Calculated properties

| formula | system | theory | remark | ΔE_bulk of the parent crystal at the same strain vs. the strain-free m-phase (P21/c) [meV per cation] |
|---|---|---|---|---|
| substrate-free ZrO2 film with a thickness of 8 cation layers, cut parallel to the (101) plane of the polar Pca21 crystal | polar c axis, +1.5% in-plane biaxial strain, unpassivated | r2SCAN on r2SCAN+rVV10 geometries | not checked against measurements | 61.4 |
| 5-cation-layer free-standing (111) slab of cubic P-43m HfO2 | at -4.5% biaxial strain, bare, held to its symmetry | PBEsol on r2SCAN+rVV10 geometries | not checked against measurements | 252.7 |
| substrate-free Hf0.5Zr0.5O2 film with a thickness of 8 cation layers, cut parallel to the (110) plane of the polar Pca21 crystal | c is the polar axis, cation planes alternate between Hf and Zr, in-plane strain -3% (biaxial), nothing adsorbed | r2SCAN+rVV10 | not checked against measurements | 127.1 |